First-principles data

Calculations on AuTiHfN (001) (Cmcm, #63) (8.6-Å-thick slab) with rev-vdW-DF2 (remark: doubtful: it includes the strain energy of another functional's geometry) yield a surface formation energy of 2.0 J/m^2.
Calculations on CaBaSb (101) (P4/nmm, #129) (12.9-Å-thick slab) with r²SCAN yield a surface formation energy of 0.5 J/m^2.
With LDA, we obtain for GaCoGe (110) (F-43m, #216) (11.8-Å-thick slab) (remark: doubtful: it includes the strain energy of another functional's geometry) a surface formation energy of 1.5 J/m^2.
Calculations on Au6Pd2Cr (010) (C2/m, #12) (7.9-Å-thick slab) with PET-OMat-S (machine-learned potential) (remark: not the ground state) yield a surface formation energy of 1.1 J/m^2.
With r²SCAN, we obtain for MnPbAg2Cl6 (11-20) (R-3, #148) (13.3-Å-thick slab) a surface formation energy of 0.2 J/m^2.
With PBEsol, we obtain for the (001) surface of Ti2TaW2Mo4 (C2/m) (6.7 Å film) a surface formation energy of 2.9 J/m^2.
With SevenNet-0 (machine-learned potential), we obtain for Fe4Mn (010) (Fmmm, #69) (7.8-Å-thick slab) a surface formation energy of 1.6 J/m^2.
With PET-MAD-S 1.6 (machine-learned potential), we obtain for MoZrN2 (010) (Pnma, #62) (7.6-Å-thick slab) a surface formation energy of 2.5 J/m^2.
Calculations on Al2ScSi2 (0001) (P-3m1, #164) (6.2-Å-thick slab) with LDA yield a surface formation energy of 1.1 J/m^2.
With PBEsol, we obtain for Au2Nb (001) (I4/mmm, #139) (12.1-Å-thick slab) a surface formation energy of 1.3 J/m^2.
With AM05, we obtain for SnHgNa2Se4 (100) (I-4, #82) (10.1-Å-thick slab) (remark: doubtful: it includes the strain energy of another functional's geometry) a surface formation energy of 0.2 J/m^2.
With r²SCAN+rVV10, we obtain for Al5Ni2Pt2Rh (110) (P4/mmm, #123) (8.3-Å-thick slab) a surface formation energy of 1.8 J/m^2.
With PET-OMat-S (machine-learned potential), we obtain for ordered ScAs0.5Sb0.5 (11-20) (R-3m, #166) (3.9-Å-thick slab) a surface formation energy of 0.9 J/m^2.
Calculations on BiAuCa2 (110) (Fm-3m, #225) (10.6-Å-thick slab) with LDA (remark: doubtful: it includes the strain energy of another functional's geometry) yield a surface formation energy of 0.7 J/m^2.
Calculations on FeHfGe (001) (P4/nmm, #129) (12.4-Å-thick slab) with MACE-MPA-0 (machine-learned potential) yield a surface formation energy of 1.2 J/m^2.
With r²SCAN+SOC, we obtain for TiZr2HfN4 (110) (P4mm, #99) (9.0-Å-thick slab) (remark: doubtful: it includes the strain energy of another functional's geometry) a surface formation energy of 1.5 J/m^2.
With r²SCAN+rVV10, we obtain for AlInPAs (100) (Pmn21, #31) (10.2-Å-thick slab) (remark: doubtful: it includes the strain energy of another functional's geometry) a surface formation energy of 0.9 J/m^2.
Calculations on Al2Ni3 (100) (Fdd2, #43) (4.2-Å-thick slab) with LDA (remark: doubtful: it includes the strain energy of another functional's geometry) yield a surface formation energy of 2.3 J/m^2.
Calculations on Ta2AlScO8 (100) (Cmmm, #65) (9.7-Å-thick slab) with r²SCAN+rVV10 yield a surface formation energy of 2.7 J/m^2.
With r²SCAN, we obtain for Pd8Mo (110) (I4/mmm, #139) (17.4-Å-thick slab) a surface formation energy of 1.6 J/m^2.
With r²SCAN, we obtain for the (100) surface of PdAu4In (C2/m) (17.4 Å film) a surface formation energy of 1.0 J/m^2.
With r²SCAN, we obtain for the (100) surface of InSn3 (I4/mmm) (9.3 Å film) a surface formation energy of 0.3 J/m^2.
With r²SCAN, we obtain for Pd4Ti3 (001) (I4/mmm, #139) (10.2-Å-thick slab) a surface formation energy of 2.2 J/m^2.
Calculations on the (001) surface of Mo2VO6 (P42/mnm) (12.5 Å film) with r²SCAN (remark: doubtful: the cell's symmetry or starting geometry may have kept it from a lower structure) yield a surface formation energy of 1.5 J/m^2.